{"compound": "NbWSe₄", "space_group": "P6̄m2", "system": "As(Se) defect (next to 3 Nb), 1 in 16", "method": "rVV10", "density of electronic states g(E) within roughly 0.4 eV on either side of the Fermi level [states/eV per atom]": 0.446}
{"compound": "Na2PdAuPb2", "space_group": "F222", "method": "PBE", "density of electronic states g(E) within roughly 0.4 eV on either side of the Fermi level [states/eV per atom]": 0.334}
{"compound": "BeGeAsP", "space_group": "Pm", "method": "PBE", "density of electronic states g(E) within roughly 0.4 eV on either side of the Fermi level [states/eV per atom]": 0.065, "energy relative to the composition-weighted average of BeGeAs₂ and BeGeP₂ in their R3m forms [meV/atom]": 8.191}
{"compound": "IrCu₄Al₅", "space_group": "P4/m", "system": "neutral V(Cu) defect, 30-atom cell", "method": "vdW-DF-cx", "density of electronic states g(E) within roughly 0.4 eV on either side of the Fermi level [states/eV per atom]": 0.249}
{"compound": "C16 Zr₂Rh", "method": "AM05", "density of electronic states g(E) within roughly 0.4 eV on either side of the Fermi level [states/eV per atom]": 1.255}
{"compound": "Mo₆SbS₈", "space_group": "R3̄", "method": "PBE", "remark": "doubtful", "density of electronic states g(E) within roughly 0.4 eV on either side of the Fermi level [states/eV per atom]": 0.385}
{"compound": "NbPS", "space_group": "Immm", "system": "neutral V(P) defect, 30-atom cell", "method": "r²SCAN", "density of electronic states g(E) within roughly 0.4 eV on either side of the Fermi level [states/eV per atom]": 0.476}
{"compound": "hexagonal copper(II) sulphide", "method": "WC", "density of electronic states g(E) within roughly 0.4 eV on either side of the Fermi level [states/eV per atom]": 0.305}
{"compound": "NbWS4", "space_group": "P-6m2", "system": "neutral W interstitial, 24-atom cell", "method": "GFN1-xTB (tight binding)", "density of electronic states g(E) within roughly 0.4 eV on either side of the Fermi level [states/eV per atom]": 0.431}
{"compound": "WIrO₄", "space_group": "I4₁md", "method": "PBEsol", "remark": "doubtful", "density of electronic states g(E) within roughly 0.4 eV on either side of the Fermi level [states/eV per atom]": 0.453}
{"compound": "hafnium trialuminide", "space_group": "C2/m", "method": "PBEsol", "density of electronic states g(E) within roughly 0.4 eV on either side of the Fermi level [states/eV per atom]": 0.273}
{"compound": "perovskite-type LaRh₃B", "system": "P(B) defect, 1 in 8", "method": "r2SCAN+SOC", "remark": "doubtful", "density of electronic states g(E) within roughly 0.4 eV on either side of the Fermi level [states/eV per atom]": 0.450}
{"compound": "Fe5Co4Ni", "space_group": "P4/mmm", "system": "Cu substituting for Fe (next to 8 Co), 20% Cu", "method": "PBE+D2", "density of electronic states g(E) within roughly 0.4 eV on either side of the Fermi level [states/eV per atom]": 0.794, "spin polarization near the Fermi level [%]": -57.90, "total magnetic moment per cell [Bohr magnetons]": 18.1, "highest spin moment of any atom [Bohr magnetons]": 2.745}
{"compound": "NbMoS₃Se", "space_group": "P3m1", "system": "Cl(S) defect (site 2 of 6), 5.56% Cl", "method": "r2SCAN+D3(BJ)", "density of electronic states g(E) within roughly 0.4 eV on either side of the Fermi level [states/eV per atom]": 0.471}
{"compound": "nickel cobalt sulphide", "space_group": "I4₁/amd", "system": "neutral Ni(S) defect, 28-atom cell", "method": "PBEsol", "density of electronic states g(E) within roughly 0.4 eV on either side of the Fermi level [states/eV per atom]": 0.683, "spin polarization near the Fermi level [%]": -6.83}
{"compound": "MnCo₆Pt", "space_group": "P4/mmm", "method": "PBE", "density of electronic states g(E) within roughly 0.4 eV on either side of the Fermi level [states/eV per atom]": 1.446, "spin polarization near the Fermi level [%]": -20.81, "highest spin moment of any atom [Bohr magnetons]": 1.793}